| compound | case | functional | remark | average O–Ru ICOHP of added O bonded to 3 Ru [eV] | mean O-Ru bond order (ICOBI) for added O bonded to 3 Ru |
|---|---|---|---|---|---|
| Ru(10-10) surface carrying 1.1 adsorbed oxygen atoms per nm², with no termination before adsorption | 0.92 nm² cell | r2SCAN+rVV10 | from a provisional projection; its electronic state is in doubt; r2SCAN+rVV10's magnetism here may be an artefact | -3.34 | 0.47 |